According to r2SCAN+SOC, the (10-10) surface of Sc2RuAl3 in P63/mmc (4.6 Å film) has a density of electronic states g(E) within roughly 0.2 eV on either side of the Fermi level of 0.702 states/eV per atom.
According to hybrid DFT (HSE06), GaIn2Sr4 (10-11) in R-3m (9.5 Å film) has a density of electronic states g(E) within roughly 0.2 eV on either side of the Fermi level of 1.107 states/eV per atom.
According to DFT-LDA, the (110) surface of Ti2RhS4 in C2/m (9.7 Å film) has a density of electronic states g(E) within roughly 0.2 eV on either side of the Fermi level of 0.487 states/eV per atom.
According to vdW-DF3-opt1, In4ZrSc5 (1 1 0) in P4/mmm (4.6 Å film) has a density of electronic states g(E) within roughly 0.2 eV on either side of the Fermi level of 1.274 states/eV per atom.
According to DFT-LDA, a slab cut parallel to the (110) plane of Au3Pt (about 8 Å thick ({100} on the underlying cubic axes), with Fe for the outermost Au) has a density of electronic states g(E) within roughly 0.2 eV on either side of the Fermi level of 1.195 states/eV per atom, a spin polarization around the Fermi energy of -74.58 % and a largest local magnetic moment (spin contribution) of 3.246 μB.
At the DFT (PBEsol) level, Co4Rh3 (11-20) in R-3m (3.9 Å film) shows a density of electronic states g(E) within roughly 0.2 eV on either side of the Fermi level of 1.696 states/eV per atom, a spin polarization around the Fermi energy of -31.91 % and a largest local magnetic moment (spin contribution) of 2.010 μB.
According to r2SCAN+rVV10, NiRh4 (1 0 1) in I4/mmm (7.9 Å film) has a density of electronic states g(E) within roughly 0.2 eV on either side of the Fermi level of 1.688 states/eV per atom.
According to hybrid DFT (HSE06), NiNb2 (1 0 1) in I4/mcm (11.4 Å film) has a density of electronic states g(E) within roughly 0.2 eV on either side of the Fermi level of 0.777 states/eV per atom.
According to DFT (PBEsol), Al2FeMn in I-4m2 has a density of electronic states g(E) within roughly 0.2 eV on either side of the Fermi level of 0.736 states/eV per atom, an average band velocity magnitude at EF of 3.077 10⁵ m/s, a spin polarization around the Fermi energy of -40.53 % and a largest local magnetic moment (spin contribution) of 2.497 μB.
At the DFT-LDA level, Sc3AsTe (1 0 0) in P21/m (12.8 Å film) shows a density of electronic states g(E) within roughly 0.2 eV on either side of the Fermi level of 1.070 states/eV per atom.
At the DFT-LDA level, Ga2CrS4 in P-3m1 shows a density of electronic states g(E) within roughly 0.2 eV on either side of the Fermi level of 0.236 states/eV per atom, a spin polarization around the Fermi energy of -84.71 % and a largest local magnetic moment (spin contribution) of 1.922 μB.
According to DFT (PBEsol), Ga2PdMn (1 1 0) in P4/mmm (5.9 Å film) has a density of electronic states g(E) within roughly 0.2 eV on either side of the Fermi level of 0.662 states/eV per atom, a spin polarization around the Fermi energy of -23.70 % and a largest local magnetic moment (spin contribution) of 3.315 μB.
At the DFT-LDA level, AuZr2Ge2 (1 0 0) in P4/mbm (13.6 Å film) shows a density of electronic states g(E) within roughly 0.2 eV on either side of the Fermi level of 0.574 states/eV per atom.
At the DFT (r2SCAN) level, PdMoHf2 (1 1 0) in Fm-3m (4.6 Å film) (remark: doubtful) shows a density of electronic states g(E) within roughly 0.2 eV on either side of the Fermi level of 0.651 states/eV per atom.
According to DFT-LDA, SnGa2Co2 (0001) in P-3m1 (14.6 Å film) has a density of electronic states g(E) within roughly 0.2 eV on either side of the Fermi level of 0.755 states/eV per atom.
At the DFT (PBEsol) level, Cu3SrGe2 (1 1 0) in C2/m (11.6 Å film) shows a density of electronic states g(E) within roughly 0.2 eV on either side of the Fermi level of 0.475 states/eV per atom.
At the hybrid DFT (HSE06) level, YMg4Ca5 (1 1 0) in P4/mmm (5.5 Å film) (remark: doubtful) shows a density of electronic states g(E) within roughly 0.2 eV on either side of the Fermi level of 0.771 states/eV per atom.
According to WC, Ga7Zr3 in C2/m has a density of electronic states g(E) within roughly 0.2 eV on either side of the Fermi level of 0.376 states/eV per atom.
At the DFT (r2SCAN) level, ScCaSe2 (1 1 0) in P4/mmm (14.0 Å film) shows a density of electronic states g(E) within roughly 0.2 eV on either side of the Fermi level of 0.447 states/eV per atom.
According to GAM, Cu4Y3Si2 in C2/m has a density of electronic states g(E) within roughly 0.2 eV on either side of the Fermi level of 0.538 states/eV per atom.
At the DFT (PBEsol) level, a slab cut parallel to the (10-10) plane of Ni3V (about 8 Å thick, with Pd for the outermost Ni) shows a density of electronic states g(E) within roughly 0.2 eV on either side of the Fermi level of 0.770 states/eV per atom.
At the DFT (PBEsol) level, a slab cut parallel to the (001) plane of Ag2Au5Pd2 (about 8 Å thick (on the ordered crystal's own axes), with Cu for the outermost Au) (remark: doubtful) shows a density of electronic states g(E) within roughly 0.2 eV on either side of the Fermi level of 0.286 states/eV per atom.
At the hybrid DFT (HSE06) level, FeScGe (1 0 0) in I4/mmm (7.8 Å film) shows a density of electronic states g(E) within roughly 0.2 eV on either side of the Fermi level of 0.357 states/eV per atom, a spin polarization around the Fermi energy of -10.30 % and a largest local magnetic moment (spin contribution) of 2.890 μB.
At the DFT (r2SCAN) level, the (010) surface of Nb4Ru5Co in C2/m (8.4 Å film) shows a density of electronic states g(E) within roughly 0.2 eV on either side of the Fermi level of 0.942 states/eV per atom.